Calculated properties

dissociative ionization of gaseous CdS by electron impact to form Cd⁺ + S + 2 e⁻ by CCSD(T)//ωB97X-D3(BJ) (remark: not checked against measurements) → thermochemical threshold energy at 0 K 9.95 eV
the gas-phase reaction Si(NHtBu)(OMe)3 → Si(OMe)3 + NHtBu by r2SCAN-D4//PBE0-D3(BJ) (remark: not checked against measurements) → bond dissociation enthalpy at 298 K 424.9 kJ/mol
beta-Ga2O3 (C2/m), vacancy on O's site, threefold (two octahedral Ga neighbors) O site, charge +2, no free-carrier scattering, 1e20 defects/cm³, axes b < c < a by r2SCAN + T-matrix and Boltzmann transport (remark: this method missed its lab check on dopants that give free carriers; the defect's scattering is probably a little low; a lower structure may have been missed; this charge state may not be the stable one) → lattice thermal conductivity at 300 K (along a) 10.2 W/(m K), lattice thermal conductivity at 300 K (along b) 15.3 W/(m K), lattice thermal conductivity at 300 K (perpendicular to a and b) 12.9 W/(m K)
F_O in amorphous In-Ga-Zn-O (In:Ga:Zn = 2:3:1), at an O site originally bonded to Ga at 1.86 Å, In at 2.05 Å, Ga at 2.23 Å by HSE06 (relaxed in HSE06) (remark: a learned potential made the glass; not checked against measurements; one site in one model; may include the glass's own relaxation) → transition level below conduction band (+1/-1) -0.07 eV
gaseous RhCp(PMe3)⁻, anion of: (cyclopentadienyl)(trimethylphosphine)rhodium by ωB97M-V//ωB97X-D3(BJ) → ground-state spin multiplicity 2
(0001) surface of β-Si3N4 bearing 6.0 NH2 and 6.0 NH per square nanometer, band of the bend of CH bonded to two C and Hf (mixed with the C-C stretch of CH bonded to two C and Hf; the 2nd highest in wavenumber of 5 such; 2 modes per cell) at the reacting site after the step N-H* + HfCp(NMe2)3 → N-Hf(C5H5)(NMe2)2* + HNMe2, 1.5 nm² supercell by r2SCAN+rVV10 (remark: the product may have lower forms) → share of the named motion in the band 79 %
polar o-Hf0.5Zr0.5O2 co-doped with cation-site Al (3.12%) and anion-site F (1.56%), unstressed, one Zr16Hf15AlO63F SQS, +P to −P along the lowest unconstrained path located, 32 f.u. switched by HSE06 on r2SCAN+rVV10 geometries → calculated band gap (at the transition state) 5.93 eV
gas-phase reaction SnH3(NHtBu) → SnH3(NH2) + Me2C=CH2 by transition-state theory on ωB97M-V//PBE0-D3(BJ) (remark: not checked against measurements) → log10 of the high-pressure rate constant in s⁻¹ (200 °C) -17.1, log10 of the high-pressure rate constant in s⁻¹ (300 °C) -11.8, log10 of the high-pressure rate constant in s⁻¹ (400 °C) -8.0
low-density a-InGaZnO4 (ρ = 5.24 g/cm³), O atom (bonded to 2 In and 1 Zn; 2.77 Å from the defect) at an O vacancy holding two H (charge 0; as two H on metals; the missing O was bonded to 1 In, 1 Ga and 1 Zn; nearest metals Ga at 1.7 Å, Zn at 1.8 Å, In at 2.7 Å, Zn at 2.8 Å and In at 3.5 Å) by DFT (r2SCAN) (remark: such values missed their lab check; a learned potential made the glass; the sign means little, as η is near 1) → quadrupole coupling C_Q of ¹⁷O -5.75 MHz, field-gradient asymmetry η 0.97
gaseous GaMe2(O2CH), name: (formato)dimethylgallium by B2GP-PLYP-D3(BJ)//ωB97X-D3(BJ) (remark: not checked against measurements) → vertical ionization energy 10.12 eV, adiabatic ionization energy 9.19 eV, adiabatic electron affinity (the anion is rearranged) 0.02 eV, anion vertical detachment energy (the anion is rearranged) 1.77 eV
hydroxylated monoclinic HfO2(-111), with 2.3 terminal OH and 2.3 bridging OH per nm², surface O atom (bonded to 3 Hf, and to Hf of the adsorbate; 1.2 Å below the adsorbate-free surface's top heavy atom) beside the adsorbed product of the step O-Hf(NMe2)3* + O3 → O-Hf(NMe2)2(NMeCH2-OOOH)* (earlier: Hf(NMe2)4 binds at O-H and loses NMe2 as HNMe2), coverage 0.76 per nm² by r2SCAN+rVV10 (remark: the product may have lower forms) → shortest bond length O-Hf 2.19 Å, longest bond length O-Hf 2.30 Å, bond length O-Hf (to the adsorbate) 2.22 Å
gas-phase dissociation Si2 → Si + Si, parent molecule: disilicon by CCSD(T)//ωB97X-D3(BJ) (remark: not checked against measurements) → bond dissociation energy at 0 K 3.21 eV